First-principles data

| crystal | space group | theory | spectral extent of optical hyperbolicity [eV] | average interband ε₂ between 800 and 2500 nm |
|---|---|---|---|---|
| Mo2MnFe3 | P63/mmc | r2SCAN meta-GGA | 0.00 | 63 |
| SrCu3Ga2 | Cmcm | r2SCAN meta-GGA | 0.00 | 38 |